Computed values

## Ti2SiGeO8 [Immm], (001) biaxial strain, ε = +1.5%
DFT-PBEsol results
conduction-band effective mass: 0.61 m_0

## Zr3SiO8 [Immm], using the Sn3SiO8 cell parameters
DFT-PBEsol results
conduction-band effective mass: 1.21 m_0

## Cs2LiScCl6 [R-3m]
DFT-r2SCAN results
remark: doubtful
conduction-band effective mass: 3.12 m_0

## Ga3Al4PAs6 [Cm]
DFT-PBE results
conduction-band effective mass: 0.08 m_0

## Mg5ZnO6 [C2/m]
DFT-PBE results
conduction-band effective mass: 0.33 m_0

## Li2SeO4 [Cmcm]
DFT-PBE results
conduction-band effective mass: 0.75 m_0

## Al8P3As5 [Amm2], using the Ga8P3As5 cell parameters
DFT-r2SCAN results
conduction-band effective mass: 0.31 m_0

## Sn3S2Se4 [P3m1], -0.75% [1-100] uniaxial strain
PBE+D3(BJ) results
remark: doubtful
conduction-band effective mass: 0.30 m_0

## AgNbO3 [R3c]
LDA+U results
conduction-band effective mass: 1.01 m_0

## BaPbSn2O6 [P4/mmm], +1% [001] uniaxial strain
DFT-PBEsol results
conduction-band effective mass: 0.22 m_0

## Cd2Mg6S7Se [Cm]
DFT-PBEsol results
conduction-band effective mass: 0.22 m_0

## NaLaZr2O6 [P4/mmm]
DFT-PBE results
remark: doubtful
conduction-band effective mass: 0.63 m_0